DFT results

According to DFT-r2SCAN, delta-yttrium sulfide has a mean Bader basin volume (Y) of 14.6 Å³ and a mean Bader basin volume (S) of 30.1 Å³. When Dy2O3 (Ia-3) is measured, the density is 8.1 g/cm³ (X-ray density). At the DFT-r2SCAN level, monoclinic dysprosium oxide (remark: 4f levels left out) shows an energy above hull of 27 meV/atom and a density of 9.06 g/cm³. At the DFT-r2SCAN level, tetragonal intermetallic BaMgIrGa2 (P4/mmm, #123) shows a mean Bader charge (Ba) of 1.02 e, a mean Bader charge (Mg) of 1.38 e, a mean Bader charge (Ir) of -2.41 e and a mean Bader charge (Ga) of 0.01 e. According to DFT-r2SCAN, RbCo2As2 (I4/mmm) has an electrons per atom (filled shells, Rb 4p) of 6.0, a band centre from the Fermi level (filled shells, Rb 4p) of -12.60 eV, an electrons per atom (filled shells, Co 3d) of 8.0, a band centre from the Fermi level (filled shells, Co 3d) of -2.22 eV, an electrons per atom (filled shells, As 4s) of 1.7 and a band centre from the Fermi level (filled shells, As 4s) of -11.79 eV.